Within HSE06 on r2SCAN+rVV10 geometries, a 5-layer stack of BN in Ab Bc Cb Ac Cb stacking (stacking order: bottom → top, anions: uppercase) (remark: not checked against measurements) is found to have a calculated band gap of 5.5 eV.
Interstitial O next to interstitial O in monoclinic HfO2 in P21/c (charge +2, C1 symmetry, local vibrational mode: the only one, mainly a stretch of O-O) was studied in HSE06 at r2SCAN's lattice (remark: its lab check passed, but had no case like this), where its harmonic wavenumber (96-site cell, one k-point) equals 980 cm-1.
Within GGA-PBEsol, ZnO (wurtzite), Na content 25% and Ga content 25% of cation sites (fully relaxed, one Zn₂₄Na₁₂Ga₁₂O₄₈ SQS, uniform switching through the layered hexagonal (P6_3/mmc) structure) (remark: not checked against measurements) is found to have a switching barrier of 58.5 meV per formula unit, an energy of the reversed state relative to the start, with the dopants left in place of -2.7 meV per formula unit and a spontaneous polarization (half the charge switched along c) of 78.5 μC/cm².
gaseous GaCl2(NHiPr) was studied in PBE0-D3(BJ), where its dipole moment equals 2.90 D, its HOMO energy equals -7.35 eV, its calculated HOMO-LUMO gap equals 6.17 eV, its zero-point energy equals 297.1 kJ/mol, its standard entropy at 298 K equals 425 J/(mol K) and its harmonic wavenumber of the strongest infrared band equals 451 cm-1.